{"formula": "SiO₂(101) (α-cristobalite, 4.9 single silanols/nm²)", "case": "band of the O-H stretch of weakly hydrogen-bonded OH bonded to Si (the lower in wavenumber of 2 such; one mode per cell) at the reacting site after the step O-MoOCl3* + H → O-MoOCl2* + HCl (earlier: MoOCl4 binds at O-H and loses Cl as HCl), cell area 1.6 nm²", "xc": "GGA-PBEsol", "remark": "such values missed their lab check in r2SCAN+rVV10; the product may have lower forms", "band position (harmonic approximation) [cm^-1]": 3455}